* CsWO2(AsO4) in Fddd, temperature: 300: Boltzmann equation in PBEsol mean lattice thermal conductivity at 300 K by the Boltzmann equation in PBEsol 0.78 W/(m K), lattice thermal conductivity in its worst direction at 300 K by the Boltzmann equation in PBEsol 0.59 W/(m K), ratio of the best direction's lattice thermal conductivity to the worst's at 300 K by the Boltzmann equation in PBEsol 1.61, mean width of the phonons, as a share of their frequency, at 300 K by the Boltzmann equation in PBEsol 6.6 %, share of the lattice thermal conductivity that is tunnelling between modes at 300 K by the Boltzmann equation in PBEsol 48 %
* orthorhombic PdO2 in No. 58, temperature: 300: Boltzmann equation in PBEsol mean lattice thermal conductivity at 300 K by the Boltzmann equation in PBEsol 96.85 W/(m K)
* tetragonal BePbF4 in No. 88, temperature: 300: Boltzmann equation in PBEsol mean lattice thermal conductivity at 300 K by the Boltzmann equation in PBEsol 1.30 W/(m K), lattice thermal conductivity in its worst direction at 300 K by the Boltzmann equation in PBEsol 1.05 W/(m K), ratio of the best direction's lattice thermal conductivity to the worst's at 300 K by the Boltzmann equation in PBEsol 1.36, mean width of the phonons, as a share of their frequency, at 300 K by the Boltzmann equation in PBEsol 6.1 %, share of the lattice thermal conductivity that is tunnelling between modes at 300 K by the Boltzmann equation in PBEsol 28 %
* orthorhombic Ta2SrS4 in No. 44, temperature: 300: Boltzmann equation in PBEsol mean lattice thermal conductivity at 300 K by the Boltzmann equation in PBEsol 8.16 W/(m K)
* Cs2RbSbO3 in P213, temperature: 300: Boltzmann equation in PBEsol mean lattice thermal conductivity at 300 K by the Boltzmann equation in PBEsol 0.50 W/(m K), lattice thermal conductivity in its worst direction at 300 K by the Boltzmann equation in PBEsol 0.50 W/(m K), ratio of the best direction's lattice thermal conductivity to the worst's at 300 K by the Boltzmann equation in PBEsol 1.00, mean width of the phonons, as a share of their frequency, at 300 K by the Boltzmann equation in PBEsol 7.6 %, share of the lattice thermal conductivity that is tunnelling between modes at 300 K by the Boltzmann equation in PBEsol 37 %
* wolframite-type ScTaO4 in P2/c, temperature: 300: Boltzmann equation in PBEsol mean lattice thermal conductivity at 300 K by the Boltzmann equation in PBEsol 8.54 W/(m K), lattice thermal conductivity in its worst direction at 300 K by the Boltzmann equation in PBEsol 6.31 W/(m K), ratio of the best direction's lattice thermal conductivity to the worst's at 300 K by the Boltzmann equation in PBEsol 1.71, mean width of the phonons, as a share of their frequency, at 300 K by the Boltzmann equation in PBEsol 1.7 %, share of the lattice thermal conductivity that is tunnelling between modes at 300 K by the Boltzmann equation in PBEsol 5 %
* La4O4Se3 in Amm2, temperature: 300: Boltzmann equation in PBEsol mean lattice thermal conductivity at 300 K by the Boltzmann equation in PBEsol 4.41 W/(m K)